Computed values

Nb₈In (110) [I4/mmm], film thickness 20.8 Å by rMS-RPBEl => density of states within about 0.2 eV of the Fermi level 1.101 states/eV per atom
Ni₆Ga₈Al (101̄1) [R3̄], film thickness 11.1 Å by HSE06 => density of states within about 0.2 eV of the Fermi level 0.320 states/eV per atom
La2In [Pnma], (001) surface, 14.6 Å film by PBEsol => density of states within about 0.2 eV of the Fermi level 1.330 states/eV per atom
TiCrC (112̄0) [R3m], film thickness 5.9 Å by MS-B86bl => density of states within about 0.2 eV of the Fermi level 0.681 states/eV per atom
Co₄PtNi₈ (001) [C2/m], film thickness 10.2 Å by PBEsol => density of states within about 0.2 eV of the Fermi level 1.409 states/eV per atom, spin polarisation near the Fermi level -75.66 %, largest spin moment on one atom 1.985 μB
scandium antimonide [P6₃/mmc] by PBEsol => density of states within about 0.2 eV of the Fermi level 0.213 states/eV per atom
VWAsP [Pmn2₁] by SG4 => density of states within about 0.2 eV of the Fermi level 0.603 states/eV per atom
TiNbNi2Zn2 [P-3m1] by N12 => density of states within about 0.2 eV of the Fermi level 0.491 states/eV per atom
Ir₂B₃ (101̄0) [P6₃/mmc], film thickness 5.4 Å by HSE12 => density of states within about 0.2 eV of the Fermi level 0.086 states/eV per atom
LaRhNiGa₂ (100) [P4/nmm], film thickness 6.4 Å by HSE06 (remark: doubtful) => density of states within about 0.2 eV of the Fermi level 0.518 states/eV per atom
In₃SnBi (110) [C2/m], film thickness 8.3 Å by PBEsol => density of states within about 0.2 eV of the Fermi level 0.408 states/eV per atom
NbPd, (101)-cut slab, roughly 9 Å in thickness, a {111} face of the cubic parent, outermost niobium substituted with tantalum by HSE06 => density of states within about 0.2 eV of the Fermi level 0.600 states/eV per atom